Computed values

- GaAs(110) clean surface, reaction SiH3(NiPr2) → SiH3* + NiPr2* (dissociative adsorption), periodic surface cell, 1.35 nm²: r2SCAN+rVV10 Si-As internuclear distance across the new bond in the optimized product structure 2.34 Å, N-Ga internuclear distance across the new bond in the optimized product structure 1.86 Å